First-principles data

Crystal & Space group & Case & Theory & Result \\
\hline
ordered Sn$_{0.5}$Ge$_{0.5}$S & - & sheet, -0.75% in-plane uniaxial strain perpendicular to the shortest lattice vector & rev-vdW-DF2 & in-plane strain perpendicular to the loading direction 0.336 % \\
Na$_{4}$Mn$_{4}$PAs$_{3}$ & Pmm2 & - & PBEsol & net magnetic moment μ 0.5 μB per atom \\